DFT results

Task: estimate the DD-PBE0 on HSE06 geometries result for the complex formed by an oxygen interstitial and an oxygen interstitial in quartz (silicon(IV) oxide) in P3_221, trigonal (q = -1, S = 1/2, approximately C1 symmetry).
Answer: N↑ − N↓ summed over all O atoms 1.00 electrons and N↑ − N↓ summed over all Si atoms 0.00 electrons